When YCoSi (yttrium cobalt silicide) in I4/mmm is calculated with r²SCAN+SOC, the magneto-crystalline anisotropy energy density K<sub>MCA</sub> is -0.10 MJ/m³ and the magnetocrystalline energy is -0.034 meV per magnetic atom. We ran r²SCAN+SOC on Y3Co2Ga in P4/mmm and found that its magneto-crystalline anisotropy energy density K<sub>MCA</sub> is -0.033 MJ/m³ and its magnetocrystalline energy is -0.013 meV per magnetic atom. We ran r²SCAN+SOC on the Mn-Cu-Au compound MnCu<sub>4</sub>Au<sub>5</sub> in P4/mmm and found that its magneto-crystalline anisotropy energy density K<sub>MCA</sub> is -0.76 MJ/m³ and its magnetocrystalline energy is -0.71 meV per magnetic atom. We ran r²SCAN+SOC on VS (vanadium sulfide) in P6<sub>3</sub>/mmc and found that its magneto-crystalline anisotropy energy density K<sub>MCA</sub> is -0.20 MJ/m³ and its magnetocrystalline energy is -0.040 meV per magnetic atom. We ran r²SCAN+SOC on the Y-Fe-Zn compound YFe<sub>4</sub>Zn<sub>8</sub> in I4/mmm and found that its magneto-crystalline anisotropy energy density K<sub>MCA</sub> is -0.58 MJ/m³ and its magnetocrystalline energy is -0.17 meV per magnetic atom. When the Cr-Rh-Cu compound CrRh<sub>2</sub>Cu in Pmmm is calculated with r²SCAN+SOC, the magneto-crystalline anisotropy energy density K<sub>MCA</sub> is 0.57 MJ/m³ and the magnetocrystalline energy is 0.19 meV per magnetic atom. We ran r²SCAN+SOC on the Sr-Fe-Rh compound SrFe<sub>2</sub>Rh<sub>3</sub> in P6/mmm and found that its magneto-crystalline anisotropy energy density K<sub>MCA</sub> is -0.30 MJ/m³ and its magnetocrystalline energy is -0.097 meV per magnetic atom. When Sc3Co8Zn in R3m is calculated with r²SCAN+SOC, the magneto-crystalline anisotropy energy density K<sub>MCA</sub> is 0.37 MJ/m³ and the anisotropy field is 1.2 T.